## CdScBi (P4/nmm, no. 129)
r²SCAN results
density of states within about 0.4 eV of the Fermi level: 0.449 states/eV per atom

## Pd₁₃Te₃ (Fd3̄m, no. 227), Ni substitutional on Pd (next to 1 Te), 1-in-26 replacement
GGA-PBEsol results
density of states within about 0.4 eV of the Fermi level: 0.645 states/eV per atom